At the DFT (LDA) level, CuSbPCl [P3m1] (-1.5% biaxial strain in the (0001) plane) shows an energy relative to the unstrained cell of 2.935 meV/atom and a mean in-plane stress, positive in tension of -1.531 GPa. According to DFT-PBE, Pd2AuIn [Fm-3m, #225] (under 10 GPa) has a density of states within about 0.2 eV of the Fermi level of 0.350 states/eV per atom and a mean Fermi velocity of 9.616 10⁵ m/s. At the DFT-PBE level, SrPbTi2O6 [Pmm2, #25] shows a hole mass (harmonic mean over directions) of 0.935 m_e. According to DFT-PBE, Sr2AsH [P4/mmm] (-3% biaxial strain in the (001) plane) has a computed band gap of 0.0 eV. According to DFT-PBEsol, ordered Ga0.5Al0.5As0.25Sb0.75 [R3m, #160] (ε_[0001] = -0.75%, uniaxial) (remark: without LO-TO splitting) has a highest zone-center phonon frequency of 332 cm-1. According to DFT-PBE, W6Mo [Fmmm, #69] (+1% isotropic strain within the (010) plane) has a computed band gap of 0.0 eV. At the DFT (LDA) level, VPtTe4 [P2/m, #10] shows a net magnetic moment of 0.3 μB/atom. At the DFT (r2SCAN) level, MnZn3 [Pm-3m, #221] (remark: not the ground state) shows a net magnetic moment of 0.8 μB/atom. At the DFT-PBE level, Y2O2Se [P-3m1] shows a static dielectric constant of 15. According to revPBE, a 2D sheet of ScAsSe2Te (using the ScSbSe2Te cell parameters) (remark: doubtful) has an ionization energy of 4.9 eV. According to PET-OMat-S (machine-learned potential), ordered Ta0.6Nb0.4C [R-3m, #166] has a bulk modulus of 304 GPa. At the DFT (r2SCAN) level, IrRh2Sn [I4/mmm, #139] (ε_[001] = +2.4%, uniaxial) shows a lattice constant a of 3.955 Å, a lattice constant c of 7.879 Å, a density of 13.92 g/cm³, a mean distance to the nearest neighbour of 2.791 Å, a shortest distance from Rh to its first shell of neighbours of 2.791 Å and a longest distance from Rh to its first shell of neighbours of 2.797 Å. According to DFT-PBEsol, zinc-blende GeC ((001) in-plane biaxial strain of +3%, no out-of-plane cell relaxation) has a static dielectric constant of 12. At the DFT-PBEsol level, Ti [P6/mmm] (at 4 GPa) (remark: without LO-TO splitting) shows a highest zone-center phonon frequency of 231 cm-1. According to DFT-PBEsol, Ga6Se7 [P21/m, #11] ((001) in-plane biaxial strain of +1.5%, no out-of-plane cell relaxation) has a mean distance to the nearest neighbour of 2.555 Å, a shortest distance from Se to its first shell of neighbours of 2.470 Å and a longest distance from Se to its first shell of neighbours of 2.815 Å. According to PET-MAD-S 1.6 (machine-learned potential), Y2CdP2Br2 [R3m, #160] (-1.5% isotropic strain within the (0001) plane) has a volume of 29 Å³/atom. At the DFT (LDA) level, In2B4N5As [P3m1, #156] (remark: doubtful: it includes the strain energy of another functional's geometry) shows a formation energy of -0.5 eV/atom. At the DFT (LDA) level, CdGa2S4 [I-4, #82] (using the CdAl2S4 cell parameters) shows a computed band gap of 2.2 eV. As measured, unstrained CdGa2S4 (I-4) has a band gap of 3.44 eV (single crystal, photoelectric measurements). According to GFN1-xTB (tight binding), TaW3S8 [Pmm2, #25] has a lowest optical phonon at the zone centre (negative if imaginary) of 20.88 cm⁻¹. According to PBE+D3, ordered GaTe0.75S0.25 [P3m1, #156] has a volume of 29 Å³/atom. At the DFT (r2SCAN) level, Ir2Pd4Ge2Si [Pm, #6] shows a density of states within about 0.2 eV of the Fermi level of 0.394 states/eV per atom. According to DFT-PBE, Mg2CdZn3O6 [P3m1] (-1% biaxial strain in the (11-20) plane) has a mean electron effective mass of 0.22 m_e. At the DFT-PBE level, Hf2ZrFe6Ni3 [R-3m] shows a largest spin moment on one atom of 2.030 μB. According to DFT-PBEsol, TiSe2 [P42/nmc, #137] (using the ZrSe2 cell parameters) has a mean distance to the nearest neighbour of 2.610 Å and a mean distance from the Ti site to its 8 nearest neighbours of 2.849 Å.